At the harmonic transition-state theory on RPBE//rev-vdW-DF2 level, decomposition of adsorbed Co(CH2CHCH2)(CO) to adsorbed Co(CH2CHCH2) and adsorbed CO on Al/Co-terminated CoAl(110) (remark: the program warned about an electronic state) shows a base-10 logarithm of the forward reaction rate constant in s⁻¹ at 200 °C of 13.0, a base-10 logarithm of the forward reaction rate constant in s⁻¹ at 300 °C of 13.1, a base-10 logarithm of the forward reaction rate constant in s⁻¹ at 400 °C of 13.1 and a common logarithm of the rate constant of the back reaction in s⁻¹ per site, at 300 °C and unit coverages of 2.1.
According to harmonic transition-state theory on RPBE//rev-vdW-DF2, CCHCHCCHC* dissociation into CCHCHC* and CHC* on O-precovered Ru(0001) (9.8 O/nm²) (surface cell area 1.02 nm²) (remark: the layer rearranges into a higher form than its reference, and a lower one may exist; the barrier may be too low, as DFT didn't follow the whole path) has a base-10 logarithm of the forward reaction rate constant in s⁻¹ at 200 °C of -4.2, a base-10 logarithm of the forward reaction rate constant in s⁻¹ at 300 °C of -1.1, a base-10 logarithm of the forward reaction rate constant in s⁻¹ at 400 °C of 1.1 and a common logarithm of the rate constant of the back reaction in s⁻¹ per site, at 300 °C and unit coverages of 0.8.
According to harmonic transition-state theory on RPBE//rev-vdW-DF2, the reaction SiCl3CH3* → CH3* + SiCl3* on Si-terminated MnP-type RhSi(011) (axes b < a < c) (remark: a structure isn't fully relaxed; the reactant is unbound in this method, so this means little) has a base-10 logarithm of the forward reaction rate constant in s⁻¹ at 200 °C of -4.4, a base-10 logarithm of the forward reaction rate constant in s⁻¹ at 300 °C of -1.4 and a base-10 logarithm of the forward reaction rate constant in s⁻¹ at 400 °C of 0.8.
According to harmonic transition-state theory on optB88-vdW//rev-vdW-DF2, the reaction NH2NH* → NH2* + NH* on Ir(111) (remark: the same calculation in rev-vdW-DF2 missed its lab check on barriers) has a base-10 logarithm of the forward reaction rate constant in s⁻¹ at 200 °C of 8.1, a base-10 logarithm of the forward reaction rate constant in s⁻¹ at 300 °C of 9.1, a base-10 logarithm of the forward reaction rate constant in s⁻¹ at 400 °C of 9.8 and a common logarithm of the rate constant of the back reaction in s⁻¹ per site, at 300 °C and unit coverages of -1.0.
At the harmonic transition-state theory on optB88-vdW//rev-vdW-DF2 level, the reaction CH2N* → HCN* + H* on Al/Sc-terminated Al3Sc(111) (remark: the same calculation in rev-vdW-DF2 missed its lab check on barriers) shows a base-10 logarithm of the forward reaction rate constant in s⁻¹ at 200 °C of 3.3, a base-10 logarithm of the forward reaction rate constant in s⁻¹ at 300 °C of 4.9, a base-10 logarithm of the forward reaction rate constant in s⁻¹ at 400 °C of 6.1 and a common logarithm of the rate constant of the back reaction in s⁻¹ per site, at 300 °C and unit coverages of 5.8.
At the harmonic transition-state theory on optB88-vdW//rev-vdW-DF2 level, the reaction HCN* → CH* + N* on Al/Ni-terminated NiAl(110) (remark: the same calculation in rev-vdW-DF2 missed its lab check on barriers) shows a base-10 logarithm of the forward reaction rate constant in s⁻¹ at 200 °C of -0.2, a base-10 logarithm of the forward reaction rate constant in s⁻¹ at 300 °C of 2.0, a base-10 logarithm of the forward reaction rate constant in s⁻¹ at 400 °C of 3.6, a common logarithm of the rate constant of the back reaction in s⁻¹ per site, at 300 °C and unit coverages of 0.3 and a log10 of the reactive sticking probability at 300 °C of -4.9.
According to harmonic transition-state theory on rev-vdW-DF2, the decomposition step of surface-bound cyclic CH2CH2CH2CH2CH2CH2CHCH to cyclic CH2CH2CH2CHCH2CH2CHCH plus adsorbed H on Rh(211) (remark: this method missed its lab check on barriers) has a base-10 logarithm of the forward reaction rate constant in s⁻¹ at 200 °C of 7.5, a base-10 logarithm of the forward reaction rate constant in s⁻¹ at 300 °C of 8.3, a base-10 logarithm of the forward reaction rate constant in s⁻¹ at 400 °C of 8.9, a common logarithm of the rate constant of the back reaction in s⁻¹ per site, at 300 °C and unit coverages of 7.3 and a log10 of the reactive sticking probability at 300 °C of 0.0.
According to harmonic transition-state theory on rev-vdW-DF2, the elementary step CH2* → CH* + H* on the Si-terminated (111) surface of CoSi2 at a preadsorbed Si coverage of 16.1 nm⁻² (surface cell area 1.12 nm²) (remark: this method missed its lab check on clean surfaces' barriers) has a base-10 logarithm of the forward reaction rate constant in s⁻¹ at 200 °C of -3.4, a base-10 logarithm of the forward reaction rate constant in s⁻¹ at 300 °C of -0.5, a base-10 logarithm of the forward reaction rate constant in s⁻¹ at 400 °C of 1.5 and a common logarithm of the rate constant of the back reaction in s⁻¹ per site, at 300 °C and unit coverages of 4.0.